Computed values

| Compound | System | Functional | Remark | Result |
|---|---|---|---|---|
| amorphous In-Ga-Zn oxide (In:Ga:Zn = 1:3:6) | O atom (neighbours Ga at 1.83 Å (which has 4 O), Ga at 1.89 Å (4 O), In at 2.25 Å (6 O)), defect-free, quenched sample 5 | r2SCAN ΔSCF | not checked against measurements; a learned potential made the glass | O 1s core-level binding energy shift relative to the O average in the defect-free film 0.36 eV |
| In-Ga-Zn oxide (amorphous, 1:3:2 metal atomic ratio) | O atom (neighbours Zn at 1.89 Å (which has 4 O), Ga at 1.90 Å (5 O), Ga at 1.99 Å (3 O); 3.13 Å from the defect) at an O vacancy holding one H (charge -1; as H on metal; the missing O was bonded to 2 Ga and 1 Zn; nearest metals Ga at 1.5 Å, Ga at 1.6 Å, Zn at 2.0 Å, Ga at 3.5 Å and Zn at 3.5 Å) | HSE06 ΔSCF on r2SCAN geometries | not checked against measurements; a learned potential made the glass; metals trap two of the electrons, and in HSE06 such forms are almost never as stable as charge +1; without the cell's charged background, about 0.2 eV higher per unit of positive charge | O 1s core-level binding energy shift relative to the O average in the defect-free film -0.81 eV |
| In-Ga-Zn oxide (amorphous, 1:1:2 metal atomic ratio) | O atom (neighbours Ga at 1.88 Å (which has 4 O), Zn at 1.99 Å (4 O), Zn at 2.01 Å (4 O), Zn at 2.02 Å (4 O); 2.99 Å from the defect) at an O vacancy holding one H (charge +1; as H on metal; the missing O was bonded to 2 Ga and 1 Zn; nearest metals Ga at 1.8 Å, Zn at 2.2 Å, Ga at 2.9 Å, Zn at 3.1 Å and Zn at 3.2 Å) | r2SCAN ΔSCF | not checked against measurements; a learned potential made the glass; includes a lasting rearrangement of the glass; without the cell's charged background, about 0.2 eV higher per unit of positive charge | O 1s core-level binding energy shift relative to the O average in the defect-free film 1.15 eV |
| HfO₂-on-SiO₂ dielectric stack on the (001) surface of silicon | O atom (bonded to 3 Hf at 2.03 to 2.17 Å; 5.2 Å from the defect's centre; 1.1 Å into the amorphous HfO2 from the SiO2/HfO2 interface nearest the channel's upper face) at an O vacancy (charge 0; 0.1 Å into the amorphous SiO2 from the SiO2/HfO2 interface nearest the channel's upper face) in a stack | PBEsol ΔSCF on HSE06 geometries | atoms' shifts narrowly missed their lab check; one small model of the interface; a final state kept from drawing electrons into an empty level; includes this model's interface dipole | EB(O 1s) − mean EB(O 1s, interior of defect-free a-SiO₂ on the upper channel face) -1.49 eV; initial-state term of the O 1s binding-energy shift relative to the average line in the amorphous SiO₂ on the channel's top face without the defect -0.29 eV; screening contribution to the O 1s CLS vs. the mean line in defect-free amorphous SiO₂ on the upper face of the channel -1.20 eV |